First-principles data

Q: What does PET-OMAD-S (machine-learned potential) give for ordered Sn0.5Ge0.5Te in Imma, no. 74?
A: The ΔH_f is -0.2 eV atom⁻¹.

Task: estimate the revPBE result for AuCl2Na in Amm2, no. 38 (remark: doubtful: it relaxed to a cell whose proportions differ from the given one's by over 8%).
Answer: ΔH_f -0.9 eV atom⁻¹